crystal, symmetry, system, functional, remark, result
adsorbed SiCl2F2 on the mixed Ru/Si-terminated (110) surface of CsCl-type RuSi with a precoverage of 12.3 F atoms per nm², -, 0.97 nm² cell, rev-vdW-DF2, the surface itself rearranges; the layer rearranges into a lower form than its reference; the layer has a lower arrangement that the search missed; may include a further rebuilding of the surface, Bader net charge Q_ads 0.01 e; ΔΦ (after minus before adsorption) -0.23 eV; highest-frequency harmonic mode of the adsorbate 928 cm^-1
tetragonal BaTiO3, P4mm, Au on Ba's site, DFT-r2SCAN, the perfect host is probably unstable at 0 K; this charge state isn't settled, gold Bader net charge at a total defect charge of +3 1.15 e
trinickel aluminide, Pm-3m, "interstitial iodine diffusion, at rest I takes a site of Al and pushes that atom out, at the highest saddle for diffusion in three dimensions, I next to 8 Ni and 4 Al, host Ni displaced off the lattice sites", DFT-r2SCAN, "run without spin, though r2SCAN would give the crystal moments", net Bader charge of iodine -0.48 e; QTAIM atomic basin volume of I 19.3 Å3
vapor-phase ligand redistribution MoCl5 + Al(N(CH3)2)3 → Mo(N(CH3)2)Cl4 + Al(N(CH3)2)2Cl, -, -, transition-state theory with Eckart tunneling on ωB97M-V//ωB97X-D3(BJ), "not checked against measurements; in ωB97M-V at 300 °C it's limited by collisions, so only an upper bound; overstated, as the saddle lies below the reactants", log10 of the bimolecular rate constant in cm³/(molecule·s) at 100 °C (high-pressure limit) -9.7; log10 of the bimolecular rate constant in cm³/(molecule·s) at 200 °C (high-pressure limit) -9.6; log10 of the bimolecular rate constant in cm³/(molecule·s) at 300 °C (high-pressure limit) -9.6; log10 of the bimolecular rate constant in cm³/(molecule·s) at 400 °C (high-pressure limit) -9.5
intermediate in the aqueous cleavage of the In-N bond of InF2(H2O)-NHIn(OH)2(H2O) (a cluster model of InN) by H2O2 (keeping its O-O bond), -, "3 further explicit waters, etchant at 1 mol/L, a path on which the metal first binds the new group; at this point: with the bond whole and a new group other than water on the metal", ωB97M-V/SMD//B3LYP-D4, -, In-N Wiberg bond order (bond to the leaving group) 0.43; IAO charge on the central In atom 1.58 e; IAO-derived partial atomic charge on the N being displaced -1.01 e
"SiO2(101) (α-cristobalite) with a trimethylsilyl (TMS) coverage of 2.4 nm⁻², bound through O, and an OH coverage of 2.4 nm⁻²", -, "etch step (*O)Si(CH3)3 + HF(g) + H2O(g) → *OH + H2O(g) + SiF(CH3)3(g) (HF breaking the last Si-O back bond, with H2O as the proton's relay), 1.63 nm² cell", r2SCAN+rVV10, this method missed its lab check on barriers, activation energy from the adsorbed state 1.66 eV; apparent activation barrier relative to the separated reactants 0.17 eV; reverse barrier from the adsorbed products 1.53 eV
Sn in place of one Si atom 2.1 Å below the Sc-terminated ScSi(010) surface, -, axes c < a < b, BEEF-vdW on rescaled rev-vdW-DF2 geometries, "the same calculation in rev-vdW-DF2 missed its lab check on pure metals; reference state: run without spin, though it may be magnetic", segregation energy relative to the equivalent site 5.4 Å below the surface (negative if this site is favored) -0.08 eV
a-In–Ga–Zn–O with cation ratio In:Ga:Zn = 1:4:1, -, "Ga atom (bonded to 4 O at 1.83 to 1.86 Å), defect-free, quenched sample 4", LAK on r2SCAN geometries, such values missed their lab check; a learned potential made the glass, ⁷¹Ga quadrupolar coupling constant C_Q -8.4 MHz